[ωB97M-V//PBE0-D3(BJ)] gas-phase reaction BiCl3 + HF → BiFCl2 + HCl (remark: not checked against measurements): enthalpy of reaction at 298 K = 27.6 kJ/mol, ΔG (298 K, 1 bar) = 24 kJ/mol, ΔG (500 K, 1 bar) = 21 kJ/mol, ΔG (700 K, 1 bar) = 18 kJ/mol
[rev-vdW-DF2//PBE0-D3(BJ)] the gas-phase reaction Al(CH3CH(CH2)CH3)2Cp → Al(CH3CH(CH2)CH3)2 + Cp (remark: not checked against measurements): enthalpy of reaction at 298 K = 315.9 kJ/mol
[ωB97M(2)//PBE0-D3(BJ)] gas-phase reaction Ru(CH2CHCH2)2(cod) → Ru(cod) + CH2CHCH2CH2CHCH2, cod: 1,5-cyclooctadiene (remark: not checked against measurements): enthalpy of reaction at 298 K = 324.5 kJ/mol
[optB88-vdW//PBE0-D3(BJ)] gas-phase reaction Ni(EtCp)2 → Ni(cyclo[C(CH2)CHCHCHCH])(EtCp) + CH3 (remark: not checked against measurements): enthalpy of reaction at 298 K = 235.4 kJ/mol
[ωB97M(2)//PBE0-D3(BJ)] the gas-phase reaction Rh(Me-amd)(C2H4)2 + H2 → RhH(C2H4)2 + HMe-amd, Me-amd: N,N'-dimethylacetamidinato (remark: not checked against measurements): enthalpy of reaction at 298 K = 112.0 kJ/mol
[r2SCAN+rVV10//PBE0-D3(BJ)] the gas-phase reaction CF3CHO → CF3 + HCO (remark: not checked against measurements): enthalpy of reaction at 298 K = 319.1 kJ/mol
[ωB97M-V//ωB97X-D3(BJ)] protonolysis reaction NbF5(g) + HCOOH(g) → Nb(HCOO)F4(g) + HF(g) (remark: this method missed its lab check on transition metals' reaction enthalpies): ΔH_rxn at 298 K = 8.4 kJ/mol, ΔG_r at 1 bar and 100 °C = 17.8 kJ/mol, ΔG_r at 1 bar and 200 °C = 20.2 kJ/mol, ΔG_r at 1 bar and 300 °C = 22.3 kJ/mol, ΔG_r at 1 bar and 400 °C = 24.3 kJ/mol
[r2SCAN-D4//ωB97X-D3(BJ)] the gas-phase silylation MoO2I2 + Si2H6 → MoO2(SiH3)I + SiH3I (remark: not checked against measurements; a species has a lower, rearranged form): ΔH_rxn at 298 K = 50.1 kJ/mol
[ωB97M-V//ωB97X-D3(BJ)] gas-phase abstraction Ru(dmpd)2 + OH → Ru(CH3C(CH2)CHC(CH2)CH2)(dmpd) + H2O, dmpd: 2,4-dimethylpentadienyl (remark: this method missed its lab check on transition metals' reaction enthalpies): ΔH_rxn at 298 K = -86.0 kJ/mol, ΔG_r at 1 bar and 100 °C = -94.2 kJ/mol, ΔG_r at 1 bar and 200 °C = -96.0 kJ/mol, ΔG_r at 1 bar and 300 °C = -97.6 kJ/mol, ΔG_r at 1 bar and 400 °C = -99.2 kJ/mol
[RPBE//PBE0-D3(BJ)] gas-phase reaction AlH2(CH3O) → AlH2 + CH3O (remark: not checked against measurements): enthalpy of reaction at 298 K = 423.9 kJ/mol
[rev-vdW-DF2//PBE0-D3(BJ)] the gas-phase reaction SiCl3CH3 → CH3 + SiCl3 (remark: not checked against measurements): enthalpy of reaction at 298 K = 369.0 kJ/mol
[CCSD(T)//ωB97X-D3(BJ)] protonolysis reaction GeH4(g) + CH3OH(g) → GeH3OCH3(g) + H2(g): ΔH_rxn at 298 K = -13.3 kJ/mol
[r2SCAN-D4//PBE0-D3(BJ)] gas-phase reaction AlH2(NEtMe) → AlH2(NHMe) + C2H4 (remark: not checked against measurements): enthalpy of reaction at 298 K = 80.8 kJ/mol
[CCSD(T)//PBE0-D3(BJ)] gas-phase reaction Pb(OEt)2 → Pb(OH)(OEt) + C2H4 (remark: not checked against measurements): enthalpy of reaction at 298 K = 49.8 kJ/mol
[ωB97M(2)//PBE0-D3(BJ)] gas-phase reaction MoCp2Cl2 → MoCpCl2 + Cp (remark: not checked against measurements; far from the other functionals): enthalpy of reaction at 298 K = 309.2 kJ/mol
[ωB97M-V//ωB97X-D3(BJ)] gas-phase ligand-exchange reaction SiH(CH3)3 + Zn(C2H5)2 → Si(CH2CH3)(CH3)3 + ZnH(C2H5) (remark: not checked against measurements): ΔH_rxn at 298 K = -30.8 kJ/mol, ΔG_r at 1 bar and 100 °C = -29.6 kJ/mol, ΔG_r at 1 bar and 200 °C = -29.9 kJ/mol, ΔG_r at 1 bar and 300 °C = -30.3 kJ/mol, ΔG_r at 1 bar and 400 °C = -30.8 kJ/mol